Calculated properties

Crystal; Symmetry; System; Method; Result
WN; Pm-3m; Sn migration by the interstitial mechanism; r2SCAN; "Bader charge of Sn (in the lowest state) 1.48 e; magnetic moment of Sn (in the lowest state) 0 μB; relaxation volume (in the lowest state) 12.7 Å³; shortest Sn-N distance (in the lowest state) 2.12 Å"
zirconium diboride; P6/mmm; Sn interstitial migration; r2SCAN; "Bader charge of Sn (at the transition state) -0.06 e; magnetic moment of Sn (at the transition state) 0 μB; relaxation volume (at the transition state) 36.0 Å³; shortest Sn-B distance (at the transition state) 2.34 Å; shortest Sn-Zr distance (at the transition state) 2.61 Å"